{"compound": "Cd2Zn2Se3Te", "space_group": "R3m", "system": "(11-20) surface, 6.3 Å film", "method": "r²SCAN", "surface energy [J/m2]": 0.4}
{"compound": "RbLiSiF6", "space_group": "P312, No. 149", "system": "neutral fluorine vacancy (V(F)), 27-atom supercell, elemental reference states", "method": "SevenNet-l3i5 (machine-learned potential)", "formation energy [eV]": 5.2}
{"compound": "BaSc2Pt2", "space_group": "I4/mmm, No. 139", "system": "titanium-on-scandium substitution (Ti(Sc)), 1/10 substitution", "method": "GGA-PBEsol", "remark": "doubtful: the average over energy may be far from the value at the Fermi level itself, and can even change the other way", "density of states within about 0.4 eV of the Fermi level [states/eV per atom]": 0.836}
{"compound": "Sr2Zr3O8", "space_group": "C2/m, No. 12", "method": "GGA-PBEsol", "electron effective mass [m_e]": 1.22}
{"compound": "ZrSHBr", "space_group": "R3m, No. 160", "system": "freestanding sheet, number of layers: 1", "method": "vdW-DF3-opt1", "remark": "doubtful", "electron affinity [eV]": 4.8}
{"compound": "Fe2Co3Ga", "space_group": "P2/m", "method": "GGA-PBEsol", "density of states within about 0.4 eV of the Fermi level [states/eV per atom]": 0.693, "spin polarisation near the Fermi level [%]": -40.18, "largest spin moment on one atom [μB]": 2.723}
{"compound": "Hg2Zn3S5", "space_group": "Imm2, No. 44", "system": "(100) slab, slab thickness = 7.8 Å", "method": "r²SCAN+rVV10", "remark": "doubtful: it includes the strain energy of another functional's geometry", "surface energy [J/m2]": 0.5}
{"compound": "Si2CN4", "space_group": "Aea2, No. 41", "system": "rhodium-on-silicon substitution (Rh(Si)), x_Rh = 6.25%", "method": "HSE", "calculated widest gap near the Fermi level [eV]": 1.608, "calculated gap between filled and empty levels [eV]": 1.608, "net spin moment of the cell [μB]": 1, "largest spin moment on one atom [μB]": 0.423}
{"compound": "Pb2Sn4S3Se3", "space_group": "P2/m, No. 10", "system": "antimony-on-tin substitution (Sb(Sn)) (site 1 of 2), 1/8 substitution", "method": "HSE", "remark": "doubtful: it includes the strain energy of another functional's geometry", "substitution energy [eV]": 1.0}
{"compound": "Al2Ga3NP4", "space_group": "C2", "method": "GGA-PBEsol", "formation energy [eV/atom]": -0.5}
{"compound": "Nb4WSi3", "space_group": "I4/mcm", "system": "(101) surface, 9.0 Å film", "method": "r²SCAN", "surface energy [J/m2]": 2.4}
{"compound": "AuAlS2", "space_group": "C2/c, No. 15", "method": "r²SCAN", "hole mass (harmonic mean over directions) [m_e]": 0.461}
{"compound": "Sr2AuAl", "space_group": "R3m, No. 160", "method": "r²SCAN", "lattice constant a [Å]": 4.518, "lattice constant c [Å]": 24.40, "density [g/cm³]": 4.610, "mean distance to the nearest neighbour [Å]": 2.978, "shortest distance between two atoms [Å]": 2.608}
{"compound": "Ta5Mo3", "space_group": "C2/m, No. 12", "system": "(010) slab, slab thickness = 6.4 Å", "method": "GGA-PBEsol", "work function [eV]": 4.1}
{"compound": "RbKMg2H6", "space_group": "P4/mmm, No. 123", "system": "cesium-on-potassium substitution (Cs(K)), 1/4 substitution", "method": "DD-r²SCANH", "calculated widest gap near the Fermi level [eV]": 4.674, "calculated gap between filled and empty levels [eV]": 4.674}
{"compound": "Pb3SSeTe", "space_group": "C2/m, No. 12", "system": "(100) slab, slab thickness = 13.0 Å", "method": "HISS", "calculated smallest direct gap [eV]": 1.349}